hydroxylated (101) face of α-cristobalite SiO2 with 4.9 OH nm⁻² present as single silanols, band of the Si-O stretch of OH bonded to Si (mixed with the motion of the slab's own bonds; the lower in wavenumber of 2 such; one mode per cell) at the reacting site before the step O-Hf(C5H5)(NMe2)2* → O-HfH(C5H5)(NMe2)* + MeN=CH2 (earlier: HfCp(NMe2)3 binds at O-H and loses NMe2 as HNMe2), A_cell = 1.6 nm² | r²SCAN+rVV10 (remark: such values missed their lab check in r2SCAN+rVV10) | harmonic vibrational frequency 907 cm-1 | harmonic band position after H → D exchange 906 cm-1
Si(111), with one CH3 on each top Si atom, band of the rock of CH3 bonded to Si (18 modes per cell), 1.2 nm² cell | r²SCAN+rVV10 | harmonic freq. (intensity-weighted avg.) 760 cm-1 | harmonic band position after H → D exchange 593 cm-1
β-Si3N4(0001) with 6.0 NH2 and 6.0 NH per nm², band of the antisymmetric C-H stretch of CH3 bonded to N (the lower in wavenumber of 2 such; 2 modes per cell) at the reacting site after the step N-H* + Hf(NEtMe)4 → N-Hf(NEtMe)3* + HNEtMe, 1.5 nm² cell | rev-vdW-DF2 (remark: such values missed their lab check in r2SCAN+rVV10; the product may have lower forms) | harmonic freq. (intensity-weighted avg.) 2872 cm-1